| Compound | Space group | Method | Result |
|---|---|---|---|
| KScUSe₅ | Cmcm | r2SCAN+rVV10 | shortest Se–Se distance 2.37 Å; first-neighbor distance r(Sc–Se) 2.68 Å; first-neighbor distance r(U–Se) 2.89 Å; first-neighbor distance r(K–Se) 3.36 Å |
| Ni5SnP | P4/mmm | r²SCAN | first-neighbor distance r(Ni–P) 2.23 Å; first-neighbor distance r(Ni–Sn) 2.59 Å |